Computed values

## monoclinic TlAlF4 (space group C2/c)
r2SCAN+rVV10 results
calculated density: 6.40 g/cm^3
formation energy with respect to competing phases: -29 meV atom⁻¹
atomization energy per atom: 4.90 eV per atom
lab value: TlAlF4 (tetragonal, P4/mmm): density 6.09 g/cm³

## monoclinic PaIr3B2 (space group C2/m)
DFT-r2SCAN results
calculated density: 16.34 g/cm^3
formation energy with respect to competing phases: 324 meV atom⁻¹
atomization energy per atom: 7.04 eV per atom
D(E_F): 0.30 per eV per atom

## monoclinic Tl2ZrS3 (space group P2_1/m)
DFT-HSE06 results
calculated smallest direct gap: 1.42 eV

## Y2CuO2I3 (space group P21/m), no spin
r2SCAN+rVV10 results
heat of formation: -2.30 eV per atom